DFT results

Crystal  Space group  Case  Method  Remark  Result  observed
rock salt lead telluride  -  palladium incorporated on the lead sublattice, substitution level 1/16  HSE06 hybrid DFT  doubtful  total spin moment ms of the cell 2 Bohr magnetons; maximum local spin moment 0.821 Bohr magnetons  -
YPb₂SbO₆  C2/m  zirconium incorporated on the yttrium sublattice, substitution level 1/4  r2SCAN meta-GGA  -  theoretical widest band gap in the vicinity of the Fermi level 2.823 eV; theoretical HOMO-LUMO gap 0.000 eV  -
Hf₂ZrTi₃N₆  P3m1  vanadium incorporated on the hafnium sublattice (site 2 of 2), substitution level 1/8  DFT (PBEsol)  -  substitutional energy 1.45 eV  -
Ni₃Sb  I4/mmm  -  PET-OMat-S (machine-learned potential)  -  enthalpy of formation -0.14 eV/atom  Ni3Sb (δ, Pmmn): formation enthalpy = -75.3 kJ/mol
CaAgGa₄  C2/m  -  PET-OMAD-S (machine-learned potential)  -  VRH shear modulus G 12.25 GPa; Hill Young's modulus EH 34.39 GPa; ν_VRH 0.404; isotropic aggregate VP 3.518 km s⁻¹; transverse elastic wave velocity in the polycrystal 1.412 km s⁻¹; Debye temperature from elastic wave velocities 177.7 K  -
Nb₃In  Pm3̄n  vanadium incorporated on the niobium sublattice, substitution level 1/24  HSE06 hybrid DFT  doubtful: it includes the strain energy of another functional's geometry  substitutional energy 0.37 eV  -
CdHgZn₂Se₄  Pm  copper incorporated on the mercury sublattice, substitution level 1/4  r2SCAN meta-GGA  doubtful: the moment doesn't fit the electron count, so bands are partly filled on this k-mesh  theoretical widest band gap in the vicinity of the Fermi level 0.620 eV; theoretical HOMO-LUMO gap 0.000 eV  -
Al₄N₂PAs  P3m1  silicon incorporated on the arsenic sublattice, substitution level 1/4  r²SCAN+SOC  -  density of electronic states g(E) within roughly 0.4 eV on either side of the Fermi level 0.069 states/eV per atom  -